Within r2SCAN + Landauer transport, the O-containing (101) twin boundary of NiSi (structure type MnP, O in interstitial positions) (with 0.99 solute atoms per square nanometre) (remark: this method missed its lab check on pure metals' clean boundaries; a lower structure may exist; may not be converged) is found to have a specific resistance added to the clean boundary's of 0.63 fΩ m² and a specific resistance of 2.30 fΩ m².
the copper-containing Σ = 3 (111)[1-10] symmetrical tilt (coherent twin) boundary in face-centred cubic Al (substitutional (Al replaced), solute loading 7.24 atoms per nm²) was studied in PBEsol + Landauer transport (remark: the same calculation in r2SCAN missed its lab check on pure metals' clean boundaries; the solute hardly binds there; the solute's site lies off the boundary plane; may not be converged), where its specific resistance added to the clean boundary's equals 0.1 fΩ m², its specific resistance equals 0.231 fΩ m², its mean electron reflection probability equals 25.4 % and its Landauer conductance per area equals 1.097 ×10¹⁵ S/m².
Within LAK + Landauer transport, the symmetric Σ17 (530)[001] tilt boundary in bcc Mo with Ag atoms at the interface (substitutional (Mo replaced), solute loading 3.46 atoms per nm²) (remark: the same calculation in r2SCAN missed its lab check on pure metals' clean boundaries; may not be converged) is found to have a specific resistance added to the clean boundary's of 0.057 fΩ m², a specific resistance of 0.993 fΩ m², a mean electron reflection probability of 53.5 % and a Landauer conductance per area of 0.5382 ×10¹⁵ S/m².
Zn solute at the Rh Σ5(310)[001] STGB (fcc) (substitutional (Rh replaced), solute loading 4.38 atoms per nm²) was studied in r2SCAN + Landauer transport (remark: this method missed its lab check on pure metals' clean boundaries; may not be converged), where its specific resistance added to the clean boundary's equals 0.155 fΩ m², its specific resistance equals 0.680 fΩ m², its mean electron reflection probability equals 61.7 % and its Landauer conductance per area equals 0.9068 ×10¹⁵ S/m².